DFT results

1. bare molybdenum(110), hexamethyldisilazane adsorbed, supercell area of 1.12 nm²: transition-state theory on r2SCAN+rVV10 Arrhenius activation energy for molecular desorption (250 °C) 1.07 eV, base-10 logarithm of the Arrhenius A factor for non-dissociative desorption in s⁻¹ at 250 °C 19.5, common logarithm of k_des in s⁻¹ for the molecularly adsorbed species leaving intact at 150 °C 6.7, common logarithm of k_des in s⁻¹ for the molecularly adsorbed species leaving intact at 250 °C 9.2, common logarithm of k_des in s⁻¹ for the molecularly adsorbed species leaving intact at 350 °C 10.8, common logarithm of k_des in s⁻¹ for the molecularly adsorbed species leaving intact at 450 °C 12.0
2. amorphous SiO2 with 4.1 OH per 100 Å² of surface, tetrakis(dimethylamido)hafnium adsorbed on a full inhibitor layer of tris(dimethylamino)(methyl)silane (bound by SiMe(NMe2)3 + H* → SiC5H15N2* + C2H7N; 1.4 per nm²), less one molecule per cell,, supercell area of 1.45 nm²: transition-state theory on optB88-vdW//r2SCAN+rVV10 (remark: not checked against measurements; one patch of a glass that a learned potential made; the slab has a lower form; with estimated vibrations) Arrhenius activation energy for molecular desorption (250 °C) 1.46 eV, common logarithm of k_des in s⁻¹ for the molecularly adsorbed species leaving intact at 150 °C 1.6, common logarithm of k_des in s⁻¹ for the molecularly adsorbed species leaving intact at 250 °C 5.0, common logarithm of k_des in s⁻¹ for the molecularly adsorbed species leaving intact at 350 °C 7.2
3. a-Si3N4 surface bearing 4.3 NH2 groups and 4.3 NH groups per nm², tetrakis(tert-butoxo)hafnium adsorbed on a full inhibitor layer of acetylacetone (enol) (bound by Hacac + NH2* → C5H7O2* + NH3; 3.4 per nm²), supercell area of 1.16 nm²: transition-state theory on HSE06-D3(BJ)//r2SCAN+rVV10 (remark: not checked against measurements; crowded by its periodic images; one patch of a glass that a learned potential made; the slab has a lower form; with estimated vibrations) Arrhenius activation energy for molecular desorption (250 °C) 0.89 eV, common logarithm of k_des in s⁻¹ for the molecularly adsorbed species leaving intact at 150 °C 10.2, common logarithm of k_des in s⁻¹ for the molecularly adsorbed species leaving intact at 250 °C 12.3
4. bare ruthenium(0001), tricarbonyl(trimethylenemethane)ruthenium adsorbed on a full inhibitor layer of methanethiol (bound by MeSH → CH3S* + ½ H2; 6.3 per nm²), less one molecule per cell,, supercell area of 1.57 nm²: transition-state theory on optB88-vdW//r2SCAN+rVV10 (remark: not checked against measurements; with estimated vibrations) Arrhenius activation energy for molecular desorption (250 °C) 0.57 eV, common logarithm of k_des in s⁻¹ for the molecularly adsorbed species leaving intact at 150 °C 10.7, common logarithm of k_des in s⁻¹ for the molecularly adsorbed species leaving intact at 250 °C 12.0, common logarithm of k_des in s⁻¹ for the molecularly adsorbed species leaving intact at 350 °C 12.9
5. bare tungsten(110), triisobutylaluminium adsorbed, supercell area of 1.48 nm²: transition-state theory on r2SCAN+rVV10 Arrhenius activation energy for molecular desorption (250 °C) 3.16 eV, base-10 logarithm of the Arrhenius A factor for non-dissociative desorption in s⁻¹ at 250 °C 21.2, common logarithm of k_des in s⁻¹ for the molecularly adsorbed species leaving intact at 150 °C -16.5, common logarithm of k_des in s⁻¹ for the molecularly adsorbed species leaving intact at 250 °C -9.2, common logarithm of k_des in s⁻¹ for the molecularly adsorbed species leaving intact at 350 °C -4.4, common logarithm of k_des in s⁻¹ for the molecularly adsorbed species leaving intact at 450 °C -0.9
6. bare amorphous Al2O3, MoOCl4 adsorbed, 1.11 nm² cell: transition-state theory on HSE06-D3(BJ)//r2SCAN+rVV10 (remark: not checked against measurements; one patch of a glass that a learned potential made; the adsorbed molecule has a nearly broken bond) Arrhenius activation energy for molecular desorption (250 °C) 2.36 eV, common logarithm of k_des in s⁻¹ for the molecularly adsorbed species leaving intact at 150 °C -10.5, common logarithm of k_des in s⁻¹ for the molecularly adsorbed species leaving intact at 250 °C -5.1, common logarithm of k_des in s⁻¹ for the molecularly adsorbed species leaving intact at 350 °C -1.5, common logarithm of k_des in s⁻¹ for the molecularly adsorbed species leaving intact at 450 °C 1.1
7. hydroxylated monoclinic ZrO2(-111) with 4.5 bridging OH nm⁻², tetrakis(dimethylamido)hafnium adsorbed on a full inhibitor layer of butanethiol (bound by BuSH + OH* → C4H9S* + H2O; 3.0 per nm²), less one molecule per cell,, supercell area of 1.33 nm²: transition-state theory on ωB97M-V//r2SCAN+rVV10 (remark: not checked against measurements; with estimated vibrations) Arrhenius activation energy for molecular desorption (250 °C) 1.71 eV, common logarithm of k_des in s⁻¹ for the molecularly adsorbed species leaving intact at 150 °C 4.7, common logarithm of k_des in s⁻¹ for the molecularly adsorbed species leaving intact at 250 °C 8.6, common logarithm of k_des in s⁻¹ for the molecularly adsorbed species leaving intact at 350 °C 11.3
8. amorphous HfO2 with 6.7 OH per 100 Å² of surface, H2O adsorbed on a full inhibitor layer of 3-hexyne (bound by hexyne + H* → C6H11*; 2.5 per nm²), supercell area of 1.19 nm²: transition-state theory on optB88-vdW//r2SCAN+rVV10 (remark: r2SCAN+rVV10 missed its lab check on layers' densities and losses; one patch of a glass that a learned potential made) Arrhenius activation energy for molecular desorption (250 °C) 0.87 eV, common logarithm of k_des in s⁻¹ for the molecularly adsorbed species leaving intact at 150 °C 6.2, common logarithm of k_des in s⁻¹ for the molecularly adsorbed species leaving intact at 250 °C 8.2, common logarithm of k_des in s⁻¹ for the molecularly adsorbed species leaving intact at 350 °C 9.5, common logarithm of k_des in s⁻¹ for the molecularly adsorbed species leaving intact at 450 °C 10.5